Calculated properties

As measured, Zr3Si2 (P4/mbm) has a formation enthalpy of -385 kJ/mol (298 K).
Q: What does PBEsol give for Zr3Si2 [P4/mbm, no. 127]?
A: The formation enthalpy is -0.96 eV/atom.

Task: estimate the r²SCAN result for VTiZnLiN4 [I-4, no. 82].
Answer: formation enthalpy -1.03 eV/atom